With DFT-PBEsol, we obtain for the (010) surface of HfTa3 (space group Cmmm) (9.5 Å film) an average nearest-neighbor distance of 2.801 Å, a vertical distance between the film's topmost and bottommost nuclei of 7.620 Å and a smallest interatomic separation of 2.734 Å. Calculations on a (001)-oriented RuPd₂NiGe₂ surface (space group P-4m2) (6.4 Å slab) with DFT-PBEsol yield an average nearest-neighbor distance of 2.529 Å, a vertical distance between the film's topmost and bottommost nuclei of 4.272 Å and a smallest interatomic separation of 2.490 Å.